DFT results

Formula & Space group & System & Method & Remark & Result \\
\hline
a-Al$_{2}$O$_{3}$ on ($\bar{2}$01)-oriented β-Ga$_{2}$O$_{3}$ & - & O atom (bonded to 1 Al at 1.99 Å and 3 Ga at 2.02 to 2.06 Å; 2.6 Å from the defect's centre; 1.2 Å into the β-Ga2O3 from the interface) at an O vacancy (charge 0; 3.1 Å into the β-Ga2O3 from the interface) in a stack & HSE06 ΔSCF & atoms' shifts narrowly missed their lab check; one small model of the interface; the glass has partly ordered & ΔBE of the O 1s level relative to the mean β-Ga$_{2}$O$_{3}$ line without the defect -0.04 eV \\
non-crystalline In$_{2}$O$_{3}$ & - & O atom (neighbours In at 2.13 Å (which has 4 O), In at 2.16 Å (6 O), In at 2.19 Å (5 O); 2.75 Å from the defect) at interstitial H (charge -1; as H on metal; nearest metals In at 1.8 Å, In at 2.0 Å, In at 3.1 Å, In at 3.2 Å and In at 3.2 Å) & LAK ΔSCF on r²SCAN geometries & not checked against measurements; a learned potential made the glass; usually not the lowest form at this charge; without the cell's charged background, about 0.2 eV higher per unit of positive charge & O 1s core-level binding energy shift relative to the O average in the defect-free film -0.70 eV \\
monoclinic HfO$_{2}$(001)/amorphous SiO$_{2}$ stack & - & O atom (bonded to 2 Si at 1.64 to 1.66 Å and 1 Hf at 2.64 Å; 3.7 Å from the defect's centre; 1.1 Å into the amorphous SiO2 from the interface) at an O vacancy with added 2 H (charge 0; 0.3 Å into the amorphous SiO2 from the interface) in a stack & r²SCAN ΔSCF on HSE06 geometries & atoms' shifts narrowly missed their lab check; one small model of the interface; atoms move off their sites & ΔBE (O 1s, same atom, with defect minus without) 1.88 eV \\
A-La$_{2}$O$_{3}$ & - & O–Hf defect pair (O$_{i}$–Hf$_{La}$), charge +1, on the O site with 6 La at 2.73 Å, atom: O with 1 O at 1.47 Å, 1 Hf at 2.24 Å and 3 La at 2.50 to 3.11 Å, part of the defect & PBEsol ΔSCF on r²SCAN geometries & such values missed their lab check & O 1s XPS chemical shift vs. the mean of all oxygen sites in the defect-free crystal 2.86 eV \\
amorphous In-Ga-Zn oxide (In:Ga:Zn = 1:4:1) & - & O atom (of a hydroxyl; neighbours Zn at 1.91 Å (which has 4 O), In at 2.18 Å (6 O); H at 0.973 Å; 0.97 Å from the defect) at interstitial H (charge +1; as a hydroxyl; nearest metals Zn at 2.4 Å, Ga at 2.6 Å, In at 2.7 Å, Ga at 2.9 Å and Ga at 3.3 Å) & HSE06 ΔSCF on r²SCAN geometries & a learned potential made the glass; without the cell's charged background, about 0.2 eV higher per unit of positive charge & O 1s core-level binding energy shift relative to the O average in the defect-free film 0.76 eV \\
α-cristobalite SiO2(101) with 4.9 single silanols per nm² & - & O atom (in BrHOSb; bonded to H and Sb; accepting an H bond from O, donating an H bond to O) of the adsorbed product of the step O-SbBr2* + H2O → O-SbBr(OH)* + HBr (earlier: SbBr3 binds at O-H and loses Br as HBr), coverage 0.61 per nm² & r²SCAN ΔSCF on r²SCAN+rVV10 geometries & not checked against measurements; the product may have lower forms; less sure, as electrons probably drifted into a level that the hole pulls down & O 1s CLS relative to O coordinated to 2 H in an isolated H$_{2}$O molecule -2.10 eV; final-state term of ΔBE(O 1s) vs. gas-phase H$_{2}$O (reference O bonded to 2 H) -2.94 eV \\
amorphous ternary oxide containing indium and zinc in a mole ratio of 1 to 3 & - & O atom (of a hydroxyl; neighbours Zn at 2.01 Å (which has 4 O), In at 2.10 Å (5 O), In at 2.54 Å (6 O); H at 0.997 Å; 1.0 Å from the defect) at interstitial H (charge +1; as a hydroxyl; nearest metals Zn at 2.3 Å, Zn at 2.5 Å, In at 2.8 Å, In at 2.8 Å and In at 3.0 Å) & r²SCAN ΔSCF & a learned potential made the glass; includes a lasting rearrangement of the glass; without the cell's charged background, about 0.2 eV higher per unit of positive charge & O 1s core-level binding energy shift relative to the O average in the defect-free film 1.01 eV \\
amorphous In-Ga-Zn oxide (In:Ga:Zn = 2:1:3) & - & O atom (neighbours Zn at 1.90 Å (which has 4 O), Zn at 1.95 Å (4 O), Zn at 1.96 Å (4 O), In at 2.16 Å (6 O); 2.7 Å from the defect) at an O vacancy holding one H (charge -1; as H on metal; the missing O was bonded to 2 In, 1 Ga and 1 Zn; nearest metals In at 1.8 Å, In at 2.2 Å, Ga at 2.4 Å, Zn at 2.8 Å and Zn at 3.4 Å) & r²SCAN ΔSCF & not checked against measurements; a learned potential made the glass; it may ionize in a larger cell; metals trap two of the electrons, and in HSE06 such forms are almost never as stable as charge +1; includes a lasting rearrangement of the glass; without the cell's charged background, about 0.2 eV higher per unit of positive charge & O 1s core-level binding energy shift relative to the O average in the defect-free film 0.11 eV \\
amorphous In-Ga-Zn oxide (In:Ga:Zn = 1:3:2) & - & O atom (neighbours Ga at 1.87 Å (which has 4 O), Ga at 1.88 Å (4 O), In at 2.16 Å (5 O); 2.72 Å from the defect) at an O vacancy (charge +2; the missing O was bonded to 2 In and 1 Ga; nearest metals In at 2.2 Å, Ga at 2.8 Å, In at 3.0 Å, Zn at 3.2 Å and Ga at 3.3 Å) & HSE06 ΔSCF on r²SCAN geometries & not checked against measurements; a learned potential made the glass; without the cell's charged background, about 0.2 eV higher per unit of positive charge & O 1s core-level binding energy shift relative to the O average in the defect-free film 0.77 eV \\
uncovered (111) face of copper & - & O atom (bonded to C and Sn, and to Cu of the surface; one of 2 alike) of intact adsorbed Sn(OMe)4, at a coverage of 1.14/nm² & PBEsol ΔSCF on r²SCAN+rVV10 geometries & not checked against measurements; partly dissociated, with a bond stretched by over 18% & core-level O 1s binding-energy shift (relative to O bonded to C and Sn in gaseous Sn(OMe)4, after adding the adsorbate-free surface's work function) -1.98 eV \\
bixbyite Y$_{2}$O$_{3}$ & - & Hf incorporated on the Y sublattice (Hf$_{Y}$), charge -1, on the Y site with 6 O at 2.25 to 2.33 Å, atom: O with 3 Y at 2.19 to 2.27 Å and 1 Hf at 2.76 Å, 2.8 Å from the defect & HSE06 ΔSCF on r²SCAN geometries & such values missed their lab check & O 1s core-level binding energy shift from the defect-free crystal -0.82 eV \\
uncovered (0001) face of ruthenium & - & O atom (bonded to C, and to Ru of the surface; one of 2 alike) of intact adsorbed Co(CO)3(NO), at a coverage of 0.99/nm² & r²SCAN ΔSCF on r²SCAN+rVV10 geometries & not checked against measurements; partly dissociated, with a bond stretched by over 18% & O 1s BE shift (after adding the work function of the surface without adsorbates, reference: O attached to C in Co(CO)$_{3}$(NO) vapor) -4.02 eV; O 1s BE shift, initial-state part (adsorbate-free surface WF added, reference: O bonded to C in gas-phase Co(CO)$_{3}$(NO)) -0.67 eV; O 1s BE shift due to final-state effects, referenced to O bound to C in Co(CO)$_{3}$(NO) vapor (WF of the adsorbate-free surface added to the BE) -3.35 eV \\
Al$_{2}$O$_{3}$ on InGaZn$_{4}$O$_{7}$ (both amorphous) & - & O atom (bonded to 2 Al at 1.77 to 1.88 Å and 1 Ga at 1.85 Å; 4.7 Å from the defect's centre; 0.5 Å into the amorphous Al2O3 from the interface) at an O vacancy (charge 0; 1.4 Å into the amorphous InGaZn4O7 from the interface) in a stack & HSE06 ΔSCF & atoms' shifts narrowly missed their lab check; one small model of the interface & oxygen 1s binding energy minus its average over the interior of the amorphous Al$_{2}$O$_{3}$ lacking the defect 0.74 eV \\
amorphous In-Ga-Zn oxide (In:Ga:Zn = 1:2:1) & - & O atom (neighbours Ga at 1.84 Å (which has 4 O), Ga at 1.85 Å (4 O), Ga at 2.03 Å (5 O); 2.85 Å from the defect) at interstitial H (charge -1; as H on metal; nearest metals Ga at 1.5 Å, Ga at 2.6 Å, Ga at 2.8 Å, Ga at 3.4 Å and Zn at 3.4 Å) & HSE06 ΔSCF on r²SCAN geometries & not checked against measurements; a learned potential made the glass; usually not the lowest form at this charge; includes a lasting rearrangement of the glass; without the cell's charged background, about 0.2 eV higher per unit of positive charge & O 1s core-level binding energy shift relative to the O average in the defect-free film 0.73 eV \\
SiO$_{2}$/GaN system (polar GaN orientations) & - & O atom (bonded to 4 Ga at 1.91 to 2.08 Å; 0.2 Å from the defect's centre; 1.4 Å into the GaN from the interface at the Ga face (0001) of GaN) at an N vacancy (charge +3; 1.3 Å into the GaN from the interface at the Ga face (0001) of GaN) in a stack & r²SCAN ΔSCF on HSE06 geometries & atoms' shifts narrowly missed their lab check; one small model of the interface; includes a wider rearrangement of the stack; atoms move off their sites; not converged with the cell's size & ΔBE (O 1s, same atom, with defect minus without) 2.78 eV \\
chlorinated m-HfO$_{2}$($\bar{1}$11) with 2.3 terminal Cl per nm² plus 6.9 bridging Cl per nm² & - & O atom (bonded to H and C, and to Hf of the surface; donating an H bond to Cl) of intact adsorbed MeOH, at a coverage of 0.76/nm² & PBEsol ΔSCF on r²SCAN+rVV10 geometries & not checked against measurements & chemical shift ΔE$_{b}$ of the O 1s binding energy relative to O bound to H and C in gaseous methyl alcohol -0.26 eV \\
HfO$_{2}$ on In$_{3}$GaZn$_{2}$O$_{8}$ (both amorphous) & - & O atom (bonded to 4 Hf at 2.10 to 2.17 Å; 3.4 Å from the defect's centre; 5.7 Å into the amorphous HfO2 from the interface) at interstitial H (charge +1; 5.6 Å into the amorphous HfO2 from the interface) in a stack & r²SCAN ΔSCF on HSE06 geometries & atoms' shifts narrowly missed their lab check; one small model of the interface & ΔBE (O 1s, same atom, with defect minus without) 0.37 eV \\
amorphous ternary oxide containing indium and gallium in a mole ratio of 3 to 1 & - & O atom (neighbours Ga at 1.81 Å (which has 4 O), In at 2.19 Å (5 O), In at 2.37 Å (7 O); 2.48 Å from the defect) at an O vacancy holding two H (charge 0; as two H on metals; the missing O was bonded to 2 In and 2 Ga; nearest metals Ga at 1.8 Å, In at 2.3 Å, Ga at 2.5 Å, In at 2.6 Å and Ga at 3.5 Å) & LAK ΔSCF on r²SCAN geometries & not checked against measurements; a learned potential made the glass & O 1s core-level binding energy shift relative to the O average in the defect-free film -0.55 eV \\
amorphous In-Ga-Zn-O (In:Ga:Zn = 2:1:2) & - & O atom (of a hydroxyl; neighbours Zn at 1.97 Å (which has 4 O), In at 2.10 Å (5 O); H at 0.974 Å; 0.97 Å from the defect) at an O vacancy holding two H (charge +2; as one H on metal and a hydroxyl; the missing O was bonded to 3 In and 1 Zn; nearest metals Zn at 1.9 Å, In at 2.1 Å, In at 2.2 Å, Ga at 3.7 Å and In at 3.8 Å) & LAK ΔSCF on r²SCAN geometries & a learned potential made the glass; without the cell's charged background, about 0.2 eV higher per unit of positive charge & O 1s core-level binding energy shift relative to the O average in the defect-free film 2.04 eV \\
alpha-SnO & P4/nmm & In–F defect pair (In$_{Sn}$–F$_{O}$), charge 0, atom: O with 3 Sn at 2.16 to 2.23 Å, 1 In at 2.41 Å and 1 F at 2.70 Å, 2.4 Å from the defect & HSE06 ΔSCF on r²SCAN geometries & such values missed their lab check & O 1s core-level binding energy shift from the defect-free crystal -0.20 eV \\
clean AlN(10$\bar{1}$0) slab & - & O atom (bonded to C, and to Al of the surface; O-C 1.33 Å, O-surface Al 1.77 Å; one of 2 alike) of intact adsorbed Mo(CO)6, at a coverage of 1.08/nm² & PBEsol ΔSCF on r²SCAN+rVV10 geometries & not checked against measurements; a bond of the surface opens & core-level O 1s binding-energy shift relative to O bonded to C in gaseous hexacarbonylmolybdenum -3.68 eV \\
amorphous In-Ga-Zn-O (In:Ga:Zn = 2:1:1) & - & O atom (neighbours Zn at 1.87 Å (which has 4 O), Ga at 1.93 Å (5 O), In at 2.11 Å (5 O); 2.56 Å from the defect) at interstitial H (charge -1; as H on metal; nearest metals In at 1.8 Å, In at 2.1 Å, In at 2.8 Å, Ga at 3.1 Å and In at 3.2 Å) & HSE06 ΔSCF on r²SCAN geometries & not checked against measurements; a learned potential made the glass; usually not the lowest form at this charge; without the cell's charged background, about 0.2 eV higher per unit of positive charge & O 1s core-level binding energy shift relative to the O average in the defect-free film -0.47 eV \\
Al$_{2}$O$_{3}$ on (0001)-oriented SiC (4H polytype) & - & O atom (bonded to 4 Al at 1.77 to 2.14 Å; 2.0 Å from the defect's centre; 2.6 Å into the amorphous Al2O3 from the interface at the C face (000-1) of 4H-SiC) at an O vacancy (charge 0; 2.1 Å into the amorphous Al2O3 from the interface at the C face (000-1) of 4H-SiC) in a stack & PBEsol ΔSCF on HSE06 geometries & atoms' shifts narrowly missed their lab check; one small model of the interface & ΔBE (O 1s, same atom, with defect minus without) 0.72 eV; O 1s chemical shift due to initial-state effects, relative to the same atom in the defect-free system 1.15 eV; final-state (screening) contribution to the O 1s binding energy shift relative to the same atom in the defect-free structure -0.43 eV \\
non-crystalline Ga$_{2}$O$_{3}$ & - & O atom (neighbours Ga at 1.81 Å (which has 4 O), Ga at 1.91 Å (6 O), Ga at 1.95 Å (5 O)), non-defective cell, melt-quench realization 5 & r²SCAN ΔSCF & not checked against measurements; a learned potential made the glass & O 1s core-level binding energy shift relative to the O average in the defect-free film -0.15 eV \\